First-principles data

Hf5VAg4 in Cmmm | r2SCAN (remark: doubtful: the cell and its end members may not have kept one structure) | excess enthalpy over a mechanical mixture of I4/mmm V₃Ag₂ and I4/mmm Hf₃Ag₂: -15.75 meV per atom